Computed values

Q: What does r2SCAN+rVV10 give for triclinic C24H38N4NiO4P2S4 in P-1?
A: The average volume per atom is 10.4 Å³ per atom.

Task: estimate the r2SCAN+U result for Fr3MoF8 in I-42m.
Answer: average volume per atom 20.2 Å³ per atom

Task: estimate the r2SCAN+rVV10 result for BiSbP in P-1.
Answer: average volume per atom 28.7 Å³ per atom

Q: What does DFT-r2SCAN give for Y2Rh5SnSi2 in P4/mbm?
A: The average volume per atom is 16.7 Å³ per atom.

Task: estimate the DFT-r2SCAN result for monoclinic Cs2PuO2F4 in C2/m.
Answer: average volume per atom 20.2 Å³ per atom

Task: estimate the DFT-r2SCAN result for Sc2AuZn in P4/mmm.
Answer: average volume per atom 18.9 Å³ per atom

Q: What does DFT-r2SCAN give for monoclinic Ag2PF6 in C2/c?
A: The average volume per atom is 13.5 Å³ per atom.

Task: estimate the DFT-r2SCAN result for tetragonal Fe8Pt in I4/mmm.
Answer: average volume per atom 12.2 Å³ per atom

Q: What does DFT-r2SCAN give for tetragonal ScNi2In2 in P4/nmm?
A: The average volume per atom is 18.1 Å³ per atom.

Q: What does r2SCAN+rVV10 give for monoclinic Mn2CrS6 in C2/m?
A: The average volume per atom is 18.3 Å³ per atom.

Q: What does DFT-r2SCAN give for hexagonal BaMg2In3 in P63/mmc?
A: The average volume per atom is 29.2 Å³ per atom.

Task: estimate the DFT-r2SCAN result for tetragonal Na2NpF8 in I4/mmm.
Answer: average volume per atom 14.3 Å³ per atom